DFT results

formula & symmetry & case & method & remark & result \\
\hline
rhombohedral Au7Ca13 & R-3 & (11-20)-oriented surface & the study of adsorption in HSE06+D4 (starting from r2SCAN's structures) & - & energy change on hydrogen adsorption using the HSE06 hybrid functional with Grimme's D4 dispersion -0.536 eV \\
orthorhombic strontium hafnate & Pnma & (121)-oriented surface & the study of adsorption in HSE06+D4 (starting from r2SCAN's structures) & - & energy change on hydrogen adsorption using the HSE06 hybrid functional with Grimme's D4 dispersion 0.645 eV \\
alpha-diniobium carbide & Pnma & (011)-oriented surface & the study of adsorption in HSE06+D4 (starting from r2SCAN's structures) & - & energy change on hydrogen adsorption using the HSE06 hybrid functional with Grimme's D4 dispersion -1.45 eV \\
hexagonal Pb3Zr5S & P6_3/mcm & (11-22)-oriented surface & the study of adsorption in HSE06+D4 (starting from r2SCAN's structures) & - & energy change on hydrogen adsorption using the HSE06 hybrid functional with Grimme's D4 dispersion -1.29 eV \\
Hf3Zr9O4 & R32 & (11-26) surface & the study of adsorption in HSE06+D4 (starting from r2SCAN's structures) & - & energy change on hydrogen adsorption using the HSE06 hybrid functional with Grimme's D4 dispersion -1.53 eV \\
Ta2Nb2Ru & I4/mmm & (110) surface & the study of adsorption in HSE06+D4 (starting from r2SCAN's structures) & - & energy change on hydrogen adsorption using the HSE06 hybrid functional with Grimme's D4 dispersion -1.26 eV \\
chalcopyrite silver gallium telluride & - & (110)-oriented surface & the study of adsorption in HSE06+D4 (starting from r2SCAN's structures) & at this coverage & energy change on hydrogen adsorption using the HSE06 hybrid functional with Grimme's D4 dispersion 0.81 eV \\
Sr2PtAs2 & C2/m & (001) surface & the study of adsorption in HSE06+D4 (starting from r2SCAN's structures) & - & energy change on hydrogen adsorption using the HSE06 hybrid functional with Grimme's D4 dispersion -0.10 eV; energy change on sulfur adsorption using the HSE06 hybrid functional with Grimme's D4 dispersion -1.35 eV; HSE06+D4 adsorption energy difference (H minus S) 1.25 eV \\
tetragonal ZnBe2Rh2 & I4/mmm & (001)-oriented surface & the study of adsorption in HSE06+D4 (starting from r2SCAN's structures) & - & energy change on hydrogen adsorption using the HSE06 hybrid functional with Grimme's D4 dispersion -0.51 eV; adsorption energy E_ads of CO calculated using HSE06 with the D4 dispersion correction -1.322 eV; E_ads(H) − E_ads(CO) (HSE06+D4) 0.82 eV \\
K3Au5Pb & Imma & (101) surface & the study of adsorption in HSE06+D4 (starting from r2SCAN's structures) & - & energy change on hydrogen adsorption using the HSE06 hybrid functional with Grimme's D4 dispersion -0.54 eV \\
triclinic SnCsSe3 & P-1 & (010)-oriented surface, slab: large & the study of adsorption in HSE06+D4 (starting from r2SCAN+rVV10's structures) & - & energy change on hydrogen adsorption using the HSE06 hybrid functional with Grimme's D4 dispersion 0.52 eV \\
hexagonal Hf3YN4 & P6_3/mmc & (0001)-oriented surface & the study of adsorption in HSE06+D4 (starting from r2SCAN's structures) & - & energy change on hydrogen adsorption using the HSE06 hybrid functional with Grimme's D4 dispersion -1.28 eV; energy change on nitrogen adsorption using the HSE06 hybrid functional with Grimme's D4 dispersion -0.59 eV; HSE06+D4 adsorption energy difference (H minus N) -0.69 eV \\
rhombohedral Sb2TeSe2 & R-3m & (0001)-oriented surface & the study of adsorption in HSE06+D4 (starting from r2SCAN+rVV10's structures) & - & energy change on hydrogen adsorption using the HSE06 hybrid functional with Grimme's D4 dispersion 0.96 eV \\
AlMoB MAB phase & - & (010)-oriented surface & the study of adsorption in HSE06+D4 (starting from r2SCAN's structures) & - & energy change on hydrogen adsorption using the HSE06 hybrid functional with Grimme's D4 dispersion -0.76 eV; energy change on sulfur adsorption using the HSE06 hybrid functional with Grimme's D4 dispersion -2.53 eV; HSE06+D4 adsorption energy difference (H minus S) 1.77 eV \\
Hf2GaSb3 & P-4m2 & (001) surface, slab: large & the study of adsorption in HSE06+D4 (starting from r2SCAN's structures) & - & energy change on hydrogen adsorption using the HSE06 hybrid functional with Grimme's D4 dispersion -0.05 eV \\
rhombohedral Mo6CsSe7 & R-3 & (10-11)-oriented surface & the study of adsorption in HSE06+D4 (starting from r2SCAN's structures) & at this coverage & energy change on hydrogen adsorption using the HSE06 hybrid functional with Grimme's D4 dispersion -0.03 eV; adsorption energy E_ads of OH calculated using HSE06 with the D4 dispersion correction 0.22 eV; E_ads(H) − E_ads(OH) (HSE06+D4) -0.25 eV \\